Simulation summary

1. trigonal Ge₇Si₅ (space group P3m1), Bi dopant on a Si site (BiSi) (site 4 of 5), substituted fraction x = 1/15: vdW-DF-cx (remark: doubtful) total spin moment ms of the cell 0.000 μ_B, largest single-site spin moment (m_max) 0.000 μ_B
2. cubic lead iron tantalate (Pb₂FeTaO₆) (space group Fm-3m), neutral Fe-on-Ta antisite defect (FeTa), 40-atom host supercell: DFT-PBEsol (remark: not the ground state; doubtful: the moment doesn't fit the electron count, so bands are partly filled on this k-mesh) total spin moment ms of the cell 22.29 μ_B, largest single-site spin moment (m_max) 3.618 μ_B
3. tetragonal K₃ZnH₅ (space group I4/mcm), neutral vacant Zn site (VZn), 36-atom host supercell: DFT-PBEsol total spin moment ms of the cell 2 μ_B, largest single-site spin moment (m_max) 0.017 μ_B
4. sinoite (disilicon dinitride oxide), Sb dopant on a Si site (SbSi), substituted fraction x = 1/12: revTPSS total spin moment ms of the cell 1 μ_B, largest single-site spin moment (m_max) 0.217 μ_B